* In2AsP(001)/Co interface: r2SCAN with HSE06 band edges (remark: this method failed a lab check: a barrier's change between two contacts on one III–V crystal; this method failed a lab check: a barrier's change between two nitrides or other such compounds on Si or Ge) electron barrier 0.02 eV, hole barrier 0.73 eV
* Pb(001) on TaSi2(10−11): r2SCAN+rVV10 work of separation 1.42 J/m², work of adhesion (at most twice the metal's surface energy) 0.93 J/m², contact angle 0 degrees, spacing 1.90 Å
* TiO(20-1) [C2/m] grown on InGaO3(10-10) [P63/mmc]: r2SCAN+rVV10 shortest distance across 1.96 Å, interface dipole -1.17 eV
* Rh2Sb on Si(111): r2SCAN meta-GGA interface energy -0.79 J/m²
* InAlAs2(110)/CaSi interface: r2SCAN meta-GGA interface energy -0.80 J/m²
* F-43m InAs(110) on Pm-3m CsPbCl3(100): r2SCAN+rVV10 work of separation 0.42 J/m², shortest distance across 2.55 Å, interface dipole 0.80 eV
* Ni(001) on AlN(11−20): r2SCAN+rVV10 spacing 1.81 Å
* Ge(110) [Fd-3m] grown on SiC2N4(110) [Pn-3m]: r2SCAN+rVV10 work of separation 0.74 J/m², shortest distance across 1.93 Å, interface dipole -0.05 eV
* Al(001) on rutile-type TiO2(101): r2SCAN+rVV10 with HSE06 band edges electron barrier 0.33 eV
* HfO2 with a crystalline Pt3Ni overlayer, interfacial oxygen 2 nm⁻²: r2SCAN meta-GGA (remark: a learned potential made the glass) work function of the parted electrode 6.044 eV, unrelaxed work of separation 1.652 J/m²
* AlSb(110) [F-43m]/CuAlTe2(110) [I-42d] interface, lattice match 2: HSE06 hybrid DFT (remark: this method missed its lab check) valence offset (film less substrate) 0.33 eV, conduction offset (film less substrate) -0.22 eV
* CuPd(110) on AlF3(01−12): r2SCAN+rVV10 (remark: this method failed a lab check: a work of adhesion's change between two substrates) work of separation 0.39 J/m², work of adhesion (at most twice the metal's surface energy) 0.39 J/m², contact angle 143 degrees
* ZrO2(110) [Fm-3m] (distorted by relaxation) grown on Au(110) [Fm-3m]: r2SCAN+rVV10 (remark: this method missed its lab check) electronic permittivity of the film along the normal 5.02
* Ta2Ni(101) [I4/mcm] grown on TaSb2(10-1) [C2/m]: r2SCAN+rVV10 work of separation 2.82 J/m², shortest distance across 2.47 Å, contact potential -0.43 eV
* Ta2C(01-11) [P-3m1] grown on ScAl3(100) [Pm-3m]: r2SCAN+rVV10 work of separation 3.33 J/m², shortest distance across 2.08 Å, contact potential 0.02 eV
* InN(0001)A [P63mc] grown on Bi2Se3(0001) [R-3m]: r2SCAN+rVV10 work of separation 0.96 J/m², shortest distance across 1.84 Å, interface dipole -0.61 eV
* amorphous SiO2/largely crystalline HfO2 with a layer of Rb-Mg oxide containing 75% Rb and 25% Mg: r2SCAN with HSE06's opening (remark: a learned potential made the glass) calculated slab gap 4.128 eV
* K0.5Na0.5Ta0.5Nb0.5O3–KSb0.5Ta0.5O3 heterointerface, coherently strained to (001)-oriented KSb0.5Ta0.5O3: a dielectric-dependent hybrid+SOC hole barrier from the first layer into the second 0.476 eV, calculated first layer's gap 3.393 eV, calculated second layer's gap 5.050 eV
* R-3m PtCoO2(0001) on Pnma SrCaGe(001): r2SCAN+rVV10 shortest distance across 2.42 Å, interface dipole 2.85 eV
* monolayer BiOI in contact with TaS2: r2SCAN+rVV10 unrelaxed work of separation 0.253 J/m², spacing 3.418 Å, work function of the contact 6.112 eV, change of vacuum level on adding the sheet -0.149 eV
* HfO2 with a largely disordered CaCd overlayer, interfacial oxygen 7 nm⁻²: r2SCAN with HSE06 band edges (remark: a learned potential made the glass; doubtful) hole barrier 4.177 eV
* amorphous Nb0.8Sn0.2O2.4 on GaN: dielectric-dependent PBE0 (remark: a learned potential made the glass) calculated insulator gap 5.285 eV
* monolayer MoS2 covered by Mg0.7Al0.3O1.15: r2SCAN with hybrid band edges (remark: a learned potential made the glass; this method failed its lab check) electron barrier 3.014 eV, hole barrier 1.044 eV
* ScSi on Si(110), with segregated Zn: r2SCAN with HSE06 band edges (remark: this method failed its lab check) electron barrier 0.55 eV, hole barrier 0.57 eV